First-principles data

We ran PET-OMAD-S (machine-learned potential) on GaAl<sub>3</sub>InPAs<sub>4</sub> [Cm] and found that its polycrystalline shear modulus in the Voigt-Reuss-Hill approximation is 34.29 GPa, its Hill-averaged Young's modulus is 87.74 GPa, its highest zone-center phonon frequency of the computed cell is 408.1 1/cm, its alloy formation enthalpy from the Cm parent compounds InAl<sub>4</sub>PAs<sub>4</sub> and InGa<sub>4</sub>PAs<sub>4</sub> is -0.691 meV per atom, its Poisson's ratio ν<sub>H</sub> in the Hill approximation is 0.280 and its H<sub>V</sub> (empirical estimate) is 5.178 GPa.
When SrBe<sub>2</sub>As<sub>2</sub> (strontium beryllium arsenide) [I4/mmm] is calculated with PET-MAD-S 1.6 (machine-learned potential), the polycrystalline shear modulus in the Voigt-Reuss-Hill approximation is 36.99 GPa, the Hill-averaged Young's modulus is 92.98 GPa, the elastic modulus C<sub>11</sub> is 170.5 GPa, the elastic modulus C<sub>12</sub> is 8.70 GPa, the elastic modulus C<sub>13</sub> is 22.05 GPa and the elastic modulus C<sub>33</sub> is 129.0 GPa.